Computed values

formula	symmetry	case	method	remark	computed direct gap Eg,dir [eV]	experimental value
GeTi₃O₈	P4̄m2, no. 115	using the HfTi₃O₈ cell parameters	GFN1-xTB (tight binding)	-	1.784	-
Zn₄TeSe₃	P4̄3m, no. 215	-	hybrid DFT (HSE06)	-	2.170	-
potassium trisulfide	Pnma, no. 62	-	HSE06@PBE	-	2.325	-
WMoTe₄	P6̄m2, no. 187	-	GW (G0W0 from LDA)	-	1.158	-
villiaumite (sodium fluoride)	-	-	DFT-PBEsol	-	6.188	band gap = 11.6 eV (NaCl structure)
GeSiO₄	P2₁, no. 4	using the SnSiO₄ cell parameters	DFT (r2SCAN)	-	4.912	-
wurtzite CdSe	P63mc	-	HSE06@PBE	-	1.312	band gap = 1.74 eV (300 K)
Zn₈S₇Te	P3m1, no. 156	+1.2% strain applied along the [112̄0] axis	DFT-PBEsol	doubtful: the gap is so narrow that the bands may be crossed or inverted	0.054	-